CaMgCo2Si2 (P-3m1)
functional: vdW-DF2
density of states within about 0.2 eV of the Fermi level: 0.580 states/eV per atom
spin polarisation near the Fermi level: -16.80 %
largest spin moment on one atom: 0.324 μB